Calculated properties

vdW-DF2 predicts that MnB$_{4}$ in Pnnm (+2.25% uniaxial strain along [100]) has a density of electronic states g(E) within roughly 0.2 eV on either side of the Fermi level of 0.185 states/eV per atom, a spin polarization near the Fermi level of -21.22 % and a largest atomic spin magnetic moment of 0.531 μ_B.
mBEEF gives WMo$_{4}$Si$_{3}$ in I4/mcm a density of electronic states g(E) within roughly 0.4 eV on either side of the Fermi level of 0.632 states/eV per atom.
MACE-MPA-0 (machine-learned potential) predicts that TaFe4Zn in F-43m has a compression modulus of 185 GPa.
r2SCAN gives V$_{2}$Ir in Fd-3m a formation energy per atom of -0.3 eV/atom.